Formula  Method  Remark  E(singlet) − E(triplet) [kJ/mol]
gaseous Mo(GeH3O)(OH)Cl2  PBE0-D3(BJ)//ωB97X-D3(BJ)  the singlet is spin-contaminated, so the true gap may be twice this  34.3